trigonal Na₈S₃ [P3̄m1, #164] | DFT-PBEsol | crystal density: 1.61 g/cm³ | N(EF): 0.12 per eV per atom
cubic ScCuSn [F4̄3m, #216] | DFT (r2SCAN) | crystal density: 6.34 g/cm³ | signed distance to the hull of all other phases (positive above): -134 meV/atom | atomisation energy per atom: 4.33 eV per atom | N(EF): 0.14 per eV per atom